Calculated properties

| compound | space group | theory | B_0 [GPa] |
|---|---|---|---|
| Cr4InAlC2 | P-6m2, #187 | r2SCAN | 119 |